First-principles data

| compound | case | theory | remark | nearest-neighbor B–Ga distance [Å] | bond-stretching force constant k between B and its nearest Ga neighbor [eV/Å²] | distance between B and its 3 nearest As neighbours [Å] | B–As bond-stretching force constant (3 nearest As neighbours) [eV/Å²] |
|---|---|---|---|---|---|---|---|
| gallium monoarsenide | point defect B_i, net charge +1 e | HSE06 | from a small supercell, whose images affect the defect strongly | 1.96 | 14.8 | 2.13 | 6.1 |